B1 N2 Sc1 (space group No. 156) by GW (G0W0 from PBE) => computed band gap 2.79 eV